Computed values

## HfZrO4 (Pc), Fe on Hf's site, polar orthorhombic phase, Hf and Zr in alternate (001) planes, charge 0, spin 3, about C1 symmetry, nucleus: Zr with 7 O at 2.02 to 2.29 Å, 3.69 Å from the atom with the most spin
DD-PBE0 on HSE06 geometries results
remark: a lower, rearranged state exists
net spin on the atom (in its Voronoi cell): 0.008 electrons

## 4H-CSi (P63mc, hexagonal), Cl_C-H_i associate, 4H polytype, charge +1, spin 1/2, on the quasi-cubic site of C, about C1 symmetry, nucleus: Si with 4 C at 1.87 to 1.90 Å, 3.31 Å from the atom with the most spin
PBEsol on HSE06 geometries results
net spin on the atom (in its Voronoi cell): 0.017 electrons

## β-N4Si3, C_Si-C_Si associate, charge +1, spin 1/2, about Cs symmetry, nucleus: Si with 4 N at 1.71 to 1.77 Å, 3.95 Å from the atom with the most spin, mean of 2 alike
DD-PBE0 on HSE06 geometries results
net spin on the atom (in its Voronoi cell): 0.003 electrons

## A-La2O3, point defect Al_La, charge -1, spin 1/2, about Cs symmetry, nucleus: La with 7 O at 2.34 to 2.77 Å, 4.09 Å from the atom with the most spin, mean of 2 alike
HSE06 hybrid DFT results
remark: the cell is far too small for this state
net spin on the atom (in its Voronoi cell): 0.003 electrons
net d spin on the atom (in its PAW sphere): 0.002 electrons
net f spin on the atom (in its PAW sphere): 0.001 electrons

## low quartz (O2Si), F_i-H_i associate, charge -1, spin 1/2, about C1 symmetry, nucleus: F with 1 Si at 1.70 Å, part of the defect, 2.55 Å from the atom with the most spin
PBEsol on HSE06 geometries results
remark: this charge is never the stable one
net spin on the atom (in its Voronoi cell): 0.012 electrons

## diamond cubic Si (Fd-3m, cubic), Ge_Si-Va_Si associate, charge -1, spin 3/2, about C3v symmetry, nucleus: Si with 4 Si at 2.36 to 2.37 Å, 2.36 Å from the atom with the most spin, mean of 6 alike
PBEsol on HSE06 geometries results
remark: the ground state is unsure
net spin on the atom (in its Voronoi cell): 0.044 electrons

## baddeleyite (O2Zr), Va_O-H_i associate, charge -2, spin 1/2, on the O site with 4 Zr at a mean 2.21 Å, about C1 symmetry, nucleus: Zr with 6 O at 2.11 to 2.29 Å, with the most spin
DD-PBE0 on HSE06 geometries results
net spin on the atom (in its Voronoi cell): 0.268 electrons

## monoclinic HfO2 (P21/c), Mn on Hf's site, charge -1, spin 2, about C1 symmetry, nucleus: Hf with 7 O at 2.04 to 2.27 Å, 3.3 Å from the atom with the most spin
PBEsol on HSE06 geometries results
net spin on the atom (in its Voronoi cell): 0.007 electrons

## InGaZnO4 (P2/m), Mg on Zn's site next to interstitial F, Ga and Zn ordered in rows, charge 0, spin 1/2, about C1 symmetry, nucleus: Ga with 5 O at 1.88 to 2.12 Å, 3.55 Å from the atom with the most spin
DD-PBE0 on HSE06 geometries results
remark: a lower, rearranged state exists
net spin on the atom (in its Voronoi cell): 0.001 electrons

## HfO4Si (I41/amd, tetragonal), point defect Al_Si, charge 0, spin 1/2, about Cs symmetry, nucleus: Si with 4 O at 1.62 to 1.64 Å, 3.95 Å from the atom with the most spin
HSE06 hybrid DFT results
remark: a lower, rearranged state exists
net spin on the atom (in its Voronoi cell): 0.000 electrons

## zinc-blende GaP (F-43m), O on P's site, charge 0, spin 1/2, about C3v symmetry, nucleus: P with 4 Ga at 2.35 to 2.36 Å, 2.36 Å from the atom with the most spin, mean of 3 alike
r²SCAN on HSE06 geometries results
net spin on the atom (in its Voronoi cell): 0.053 electrons

## zincblende Si0.5Ge0.5 (F-43m, cubic), C_Si-Va_Si associate, an ordered alloy, charge -1, spin 1/2, about Cs symmetry, nucleus: Si with 4 Ge at 2.39 to 2.45 Å, 2.42 Å from the atom with the most spin, mean of 2 alike
PBEsol on HSE06 geometries results
remark: the ground state is unsure; may be spin-contaminated
net spin on the atom (in its Voronoi cell): 0.021 electrons

## tetragonal rutile O2Sn, point defect Fe_Sn, charge 0, spin 2, about D2h symmetry, nucleus: Sn with 6 O at 2.05 to 2.11 Å, 3.16 Å from the atom with the most spin, mean of 2 alike
HSE06 hybrid DFT results
net spin on the atom (in its Voronoi cell): 0.007 electrons
net s spin on the atom (in its PAW sphere): 0.006 electrons
net p spin on the atom (in its PAW sphere): 0.004 electrons
net f spin on the atom (in its PAW sphere): 0.001 electrons

## diamond-cubic Ge (Fd-3m), interstitial Ge, at the measured lattice, charge +1, spin 1/2, about Cs symmetry, nucleus: Ge with 6 Ge at 2.47 to 2.88 Å, part of the defect, 2.49 Å from the atom with the most spin
r²SCAN on HSE06 geometries results
remark: this charge is never the stable one
net spin on the atom (in its Voronoi cell): 0.056 electrons

## wurtzite GaN (P63mc), Fe on Ga's site, charge -1, spin 2, about Cs symmetry, nucleus: Fe with 4 N at 2.03 to 2.06 Å, part of the defect and with the most spin
r²SCAN on HSE06 geometries results
net spin on the atom (in its Voronoi cell): 3.544 electrons

## zincblende AsGa (F-43m, cubic), O_As-Va_Ga associate, charge -1, spin 1/2, about Cs symmetry, nucleus: Ga with 4 As at 2.43 to 2.48 Å, 2.43 Å from the atom with the most spin, mean of 2 alike
HSE06 hybrid DFT results
net spin on the atom (in its Voronoi cell): 0.009 electrons
net s spin on the atom (in its PAW sphere): -0.002 electrons
net p spin on the atom (in its PAW sphere): 0.002 electrons
net d spin on the atom (in its PAW sphere): 0.004 electrons